Computed values

La<sub>3</sub>SnSb<sub>2</sub> (Immm, orthorhombic) by DFT (PBEsol) -> Θ<sub>D</sub> (elastic) 194.9 K
(110) MgZrZn<sub>2</sub> surface (Fm-3m, cubic), 20.7 Å film by AM05 -> mean density of states in a window of roughly ±0.2 eV centred on E<sub>F</sub> 0.420 states/eV per atom